Formula & Space group & System & Method & Result \\
\hline
ordered Ba$_{0.5}$Sr$_{0.5}$SnBr$_{6}$ & R-3m & - & GGA-PBEsol & mass per unit volume 3.641 g cm⁻³; nearest-neighbor distance averaged over all atoms 2.695 Å; unit-cell parameter a 12.04 Å; lattice parameter c 15.49 Å; average distance from the Br site to the atoms in its nearest-neighbour shell 2.631 Å \\
Mn2CuC & R-3m & on the lattice of Mn2ZnC & optB86b-vdW & electronic density of states near the Fermi level (within about 0.2 eV) 0.564 states/eV per atom; ⟨v$_{F}$⟩ 2.764 10⁵ m/s; spin polarisation near the Fermi level -13.51 %; highest spin magnetic moment among all atomic sites 2.478 μB \\